Formula	Symmetry	Case	Theory	Result
Ni₀.₇₅Zn₀.₂₅TiO₃	R-3, #148	configurationally random alloy	r²SCAN+U	mean sizes of spin moments in atomic spheres (Ni) 1.69 μB
BaMo0.25Zr0.75O3	Pm-3m	random alloy	r²SCAN+U	volume 14.6 Å³ per atom
CoZn13	C2/m	(001) surface, ending in half a plane of Zn over Zn and 2 Zn	r²SCAN	work function 4.22 eV
RuB₂	Pmmn, #59	-	r²SCAN	nearest neighbours (B–B) 1.82 Å; nearest neighbours (Ru–B) 2.16 Å